At the r2SCAN meta-GGA level, Cd$_4$Se$_3$S (space group #215) shows a mixing enthalpy with respect to F$\bar{4}$3m CdS and F$\bar{4}$3m CdSe of 4.026 meV/atom.
At the PET-MAD-S 1.6+D3(BJ) (machine-learned potential) level, Cd4SeS3 (space group P-43m) shows a mixing enthalpy with respect to F$\bar{4}$3m CdS and F$\bar{4}$3m CdSe of 3.132 meV/atom.